DFT results

compound, space group, case, functional, root-mean-square displacement of Sr along one axis at 0 K by r2SCAN+U [Å], root-mean-square displacement of Sr along one axis at 298 K by r2SCAN+U [Å]
monoclinic SrAc2MoO6, "P2_1/c, no. 14", element: Sr, "harmonic phonons (r2SCAN+U, with PBEsol+U's Born charges)", 0.0375, 0.079